Computed values

At the PET-OMat-S (machine-learned potential) level, tetragonal CoAu$_2$Ni$_2$ [I4mm] shows a ΔE$_f$ of 0.12 eV/atom. At the DFT (r2SCAN) level, tetragonal RhCo$_3$Ni$_2$Al$_6$ [I4/mmm] (remark: doubtful) shows a ΔE$_f$ of -0.69 eV/atom. According to hybrid DFT (HSE06), orthorhombic BaAu$_2$HfTe$_4$ [I222] has a ΔE$_f$ of -0.83 eV/atom. At the rVV10 level, monoclinic NbSn$_2$S$_3$Te$_2$Se [Cm] shows a ΔE$_f$ of -0.34 eV/atom. According to DFT-PBEsol, rhombohedral KBiSTe [R3m] has a ΔE$_f$ of -0.70 eV/atom. At the DFT-PBEsol level, Pt3Al4 [R-3m] shows a ΔE$_f$ of -0.95 eV/atom. At the DFT (LDA) level, monoclinic Hf$_4$N$_3$ [C2/m] (remark: doubtful: it includes the strain energy of another functional's geometry) shows a ΔE$_f$ of -1.96 eV/atom. According to WC, trigonal Ta$_3$Ru$_2$CN$_4$ [P3m1] has a ΔE$_f$ of -0.58 eV/atom. At the hybrid DFT (HSE06) level, tetragonal Ti$_2$TaNbNi$_2$Ga$_{10}$ [I4/mmm] (remark: doubtful: it includes the strain energy of another functional's geometry) shows a ΔE$_f$ of -0.24 eV/atom. According to hybrid DFT (HSE06), Ca8Pd5AuZn2 [Fmm2] (Fmm2 order with 17% unlike pairs) (remark: doubtful: it includes the strain energy of another functional's geometry) has a ΔE$_f$ of -0.66 eV/atom. According to DFT-PBEsol, rhombohedral Y$_2$CoTiO$_6$ [R$\bar{3}$] has a ΔE$_f$ of -2.85 eV/atom. According to DFT-PBEsol, tetragonal CaMgSn$_2$P$_4$ [I$\bar{4}$] has a ΔE$_f$ of -0.34 eV/atom.